Calculated properties

DFT-r2SCAN gives the Si_Ga–Vac_O center in β-gallium oxide (space group C2/m) an association energy (positive = bound) for Si_Ga^+1 + Vac_O^0 -> (Si_Ga–Vac_O)^+1 of -1.08 eV.
r²SCAN with HSE06 band edges predicts that Ta_In in strontium indium tantalum oxide Sr2InTaO6 (space group P21/c) (remark: further charges may be stable) has an unpaired-electron count n_unp at a net charge of +2 of 0.00, an unpaired-electron count n_unp at a net charge of +1 of 1, an unpaired-electron count n_unp at a net charge of 0 of 2 and an unpaired-electron count n_unp at a net charge of -1 of 3.
r²SCAN with HSE06 band edges gives O vacancy in La4NiO8 (space group Cmmm) (site 4j at 0 0.31 0.5, in equilibrium with the phases into which the crystal would decompose) (remark: further charges may be stable; By its imaginary polar vibration the perfect crystal would distort at 0 K, and these numbers are for the undistorted form) a defect formation energy of the +2 charge state for E_F at the valence band edge of -1.58 eV and a defect formation energy of the +1 charge state for E_F at the valence band edge of -0.48 eV.
DFT-r2SCAN predicts that ordered Sr0.5Ca0.5O2 (20-1) (space group C2/m) (O-terminated, with Sr beneath, from the bulk band edges) has an ionization potential of 4.07 eV.
r²SCAN+rVV10 with HSE06 band edges gives Vac_Hg in magnesium mercury telluride Mg2HgTe3 (space group Cc) (at the chemical potential limit most favorable to the defect) (remark: further charges may be stable) a defect formation energy of the +2 charge state for E_F at the valence band edge of 1.37 eV, a defect formation energy of the +1 charge state for E_F at the valence band edge of 2.43 eV, a defect formation energy of the 0 charge state for E_F at the valence band edge of 2.16 eV, a defect formation energy of the -1 charge state for E_F at the valence band edge of 2.50 eV and a defect formation energy of the -2 charge state for E_F at the valence band edge of 3.51 eV.
DFT-r2SCAN predicts that F on O's site next to a vacancy of N in Si2N2O (space group Cmc21) (remark: F_O–v_N can rearrange into a lower defect) has a metastable E(+2/+1) - E_VBM of 1.38 eV.
DFT-r2SCAN gives the (100) facet of chromium palladium nitride Cr3PdN (space group P-4m2) (Cr2N-terminated, with CrPd beneath) a WF of 4.01 eV.
DFT-r2SCAN gives the (100) surface of B20 CoSi (space group P213) (ending in CoSi over CoSi) a WF of 4.56 eV. As measured, CoSi (P213) has a work function of 4.87 eV (polycrystal).
DFT-HSE06 predicts that the (010) facet of cesium samarium zinc telluride CsSmZnTe3 (space group Cmcm) (Cs-terminated, with 2 Te beneath, from the bulk band edges) (remark: 4f levels left out) has an electron affinity (EA) of 1.31 eV.
DFT-r2SCAN predicts that chalcopyrite silver gallium selenide (101) (space group I-42d) (Se-terminated, with Ga beneath, from the bulk band edges) has an electron affinity (EA) of 4.87 eV.
DFT-r2SCAN gives the (010) facet of yttrium germanide YGe2 (space group Cmmm) (Ge-terminated, with Y, Ge and Ge beneath) a directionally averaged tensile surface stress of 2.0 N/m.
DFT-r2SCAN gives neutral Vac_Si in Ag6SiO4(SeO4) (space group I41/amd) (Si-rich limit) an unrelaxed defect formation energy of 14.63 eV and a change in net magnetisation of 0.0 μB.